DFT results

| crystal | case | functional | remark | quadrupole coupling C_Q of ¹⁷O [MHz] | field-gradient asymmetry η |
|---|---|---|---|---|---|
| amorphous phase of InGaZnO4 (270 K/ps quench) | O atom (bonded to 3 In; 2.88 Å from the defect) at an O vacancy holding one H (charge -1; as H on metal; the missing O was bonded to 1 In, 1 Ga and 2 Zn; nearest metals Ga at 1.9 Å, Zn at 2.4 Å, Zn at 2.5 Å, In at 2.9 Å and Ga at 3.4 Å) | DFT (r2SCAN) | such values missed their lab check; a learned potential made the glass; it may ionize in a larger cell; metals trap two of the electrons, and in HSE06 such forms are almost never as stable as charge +1 | 4.52 | 0.77 |